DFT results

monoclinic HfZrN [P2/m] by DFT-PBEsol => DOS within ~0.4 eV of EF 0.713 states/eV per atom, GH 68.48 GPa, Young's modulus (Voigt–Reuss–Hill average) 181.1 GPa, Hf2N–Zr2N mixing energy (P-3m1 endmembers as reference) -1.888 meV/atom, VRH Poisson's ratio 0.322, polycrystalline longitudinal sound velocity 5.085 km s⁻¹
monoclinic ZrTi3Nb3 [P2_1/m] by DFT-HSE06 => DOS within ~0.4 eV of EF 0.996 states/eV per atom
Pt2Se3Te [P1], neutral Pt-on-Te antisite (site 2 of 2), 36-atom cell by rVV10 => DOS within ~0.4 eV of EF 0.308 states/eV per atom
orthorhombic ZrIBr2 [Ama2] by TM (remark: doubtful: the cell's symmetry or starting geometry may have kept it from a lower structure) => DOS within ~0.4 eV of EF 0.646 states/eV per atom
monoclinic SrCa2YPt [P2/m], W_Sr center, 1/6 substitution by DFT-r2SCAN => DOS within ~0.4 eV of EF 0.858 states/eV per atom
tetragonal SrMgPt2Zn [I-4m2], Ca_Sr center, 1/5 substitution by DFT-PBEsol => DOS within ~0.4 eV of EF 0.350 states/eV per atom
L12 AuCu3 [Pm-3m] by HISS => DOS within ~0.4 eV of EF 0.224 states/eV per atom
rhombohedral Mg4Au2Zn [R-3m], Sn_Zn center, 1/7 substitution by DFT-HSE06 => DOS within ~0.4 eV of EF 0.267 states/eV per atom
Hf4CN3 [P4/mmm], neutral N vacancy (site 1 of 2), 32-atom cell by r²SCAN+rVV10 => DOS within ~0.4 eV of EF 0.291 states/eV per atom
tetragonal NbCrPt6 [P4/mmm], H_i^0 center, 32-atom supercell by DFT-HSE06 => DOS within ~0.4 eV of EF 0.344 states/eV per atom, spin polarisation near the Fermi level 20.46 %, total spin moment per cell 15.38 μ_B, largest local magnetic moment (spin contribution) 3.587 μ_B
rhombohedral Mo6AgSe8 [R-3], V_Se^0 center (next to 4 Mo), 30-atom supercell by vdW-DF => DOS within ~0.4 eV of EF 0.542 states/eV per atom
tetragonal RuPt2 [I4/mmm], Ru_Pt^0 center, 27-atom supercell by EV93 => DOS within ~0.4 eV of EF 1.300 states/eV per atom